First-principles data

IrRuV<sub>2</sub> (space group Amm2), 193Ir Mössbauer effect
functional: r2SCAN
Ir quadrupole splitting: -0.72 mm/s
electric field gradient V<sub>zz</sub> at Ir: -4.09 ×10²¹ V/m²
(V<sub>xx</sub> − V<sub>yy</sub>)/V<sub>zz</sub> at the Ir site: 0.96

AuK<sub>5</sub>PoO<sub>2</sub> (space group P4/mmm), 197Au Mössbauer effect
functional: r2SCAN+rVV10
Au quadrupole splitting: -6.23 mm/s
electric field gradient V<sub>zz</sub> at Au: -58.7 ×10²¹ V/m²
(V<sub>xx</sub> − V<sub>yy</sub>)/V<sub>zz</sub> at the Au site: 0.00

Pd<sub>5</sub>IrSc<sub>6</sub> (space group Cmmm), 193Ir Mössbauer effect
functional: r2SCAN
Ir quadrupole splitting: -0.29 mm/s
electric field gradient V<sub>zz</sub> at Ir: -1.72 ×10²¹ V/m²
(V<sub>xx</sub> − V<sub>yy</sub>)/V<sub>zz</sub> at the Ir site: 0.79

AuPd<sub>7</sub>Ge<sub>2</sub> (space group I4/mmm), 197Au Mössbauer effect
functional: r2SCAN
Au quadrupole splitting: 0.19 mm/s
electric field gradient V<sub>zz</sub> at Au: 1.74 ×10²¹ V/m²
(V<sub>xx</sub> − V<sub>yy</sub>)/V<sub>zz</sub> at the Au site: 0.00

Zn<sub>2</sub>AuMg<sub>8</sub> (space group C2/m), 197Au Mössbauer effect
functional: r2SCAN
Au quadrupole splitting: -0.91 mm/s
electric field gradient V<sub>zz</sub> at Au: -8.06 ×10²¹ V/m²
(V<sub>xx</sub> − V<sub>yy</sub>)/V<sub>zz</sub> at the Au site: 0.63

Au<sub>2</sub>Cs<sub>3</sub>Br (space group P4/mmm), 197Au Mössbauer effect
functional: r2SCAN
Au quadrupole splitting: 0.02 mm/s
electric field gradient V<sub>zz</sub> at Au: 0.189 ×10²¹ V/m²
(V<sub>xx</sub> − V<sub>yy</sub>)/V<sub>zz</sub> at the Au site: 0.00

In<sub>2</sub>IrSr<sub>6</sub> (space group P2<sub>1</sub>/c), 193Ir Mössbauer effect
functional: r2SCAN
Ir quadrupole splitting: 0.90 mm/s
electric field gradient V<sub>zz</sub> at Ir: 5.40 ×10²¹ V/m²
(V<sub>xx</sub> − V<sub>yy</sub>)/V<sub>zz</sub> at the Ir site: 0.69

IrFeAs<sub>6</sub> (space group C2/m), 193Ir Mössbauer effect
functional: r2SCAN
Ir quadrupole splitting: -0.42 mm/s
electric field gradient V<sub>zz</sub> at Ir: -2.40 ×10²¹ V/m²
(V<sub>xx</sub> − V<sub>yy</sub>)/V<sub>zz</sub> at the Ir site: 0.94

AuCu<sub>4</sub> (space group C2/m), 197Au Mössbauer effect
functional: r2SCAN
Au quadrupole splitting: -0.97 mm/s
electric field gradient V<sub>zz</sub> at Au: -9.06 ×10²¹ V/m²
(V<sub>xx</sub> − V<sub>yy</sub>)/V<sub>zz</sub> at the Au site: 0.25

Pd14AuIn (space group Amm2), 197Au Mössbauer spectrum
functional: r2SCAN
Au quadrupole splitting: 1.13 mm/s
electric field gradient V<sub>zz</sub> at Au: 10.5 ×10²¹ V/m²
(V<sub>xx</sub> − V<sub>yy</sub>)/V<sub>zz</sub> at the Au site: 0.31

Sr2CuAuAs2 (space group P-6m2), 197Au Mössbauer spectrum
functional: r2SCAN
Au quadrupole splitting: 5.60 mm/s
electric field gradient V<sub>zz</sub> at Au: 52.8 ×10²¹ V/m²
(V<sub>xx</sub> − V<sub>yy</sub>)/V<sub>zz</sub> at the Au site: 0.00

Ca2AgAu2 (space group P4/mbm), 197Au Mössbauer spectrum
functional: r2SCAN
Au quadrupole splitting: 2.02 mm/s
electric field gradient V<sub>zz</sub> at Au: 18.9 ×10²¹ V/m²
(V<sub>xx</sub> − V<sub>yy</sub>)/V<sub>zz</sub> at the Au site: 0.21

PdIr<sub>2</sub>Co (space group R-3m), 193Ir Mössbauer effect
functional: r2SCAN
Ir quadrupole splitting: 0.63 mm/s
electric field gradient V<sub>zz</sub> at Ir: 4.11 ×10²¹ V/m²
(V<sub>xx</sub> − V<sub>yy</sub>)/V<sub>zz</sub> at the Ir site: 0.00

AuRb<sub>4</sub>Cl<sub>3</sub> (space group Cmmm), 197Au Mössbauer effect
functional: r2SCAN+rVV10
Au quadrupole splitting: -0.12 mm/s
electric field gradient V<sub>zz</sub> at Au: -1.04 ×10²¹ V/m²
(V<sub>xx</sub> − V<sub>yy</sub>)/V<sub>zz</sub> at the Au site: 0.88

HfNbAu (space group P4/nmm), 197Au Mössbauer spectrum
functional: r2SCAN
Au quadrupole splitting: -1.98 mm/s
electric field gradient V<sub>zz</sub> at Au: -18.6 ×10²¹ V/m²
(V<sub>xx</sub> − V<sub>yy</sub>)/V<sub>zz</sub> at the Au site: 0.00

Sn<sub>2</sub>Au<sub>2</sub>Sr (space group I4/mmm), 197Au Mössbauer effect
functional: r2SCAN
Au quadrupole splitting: -0.64 mm/s
electric field gradient V<sub>zz</sub> at Au: -5.99 ×10²¹ V/m²
(V<sub>xx</sub> − V<sub>yy</sub>)/V<sub>zz</sub> at the Au site: 0.00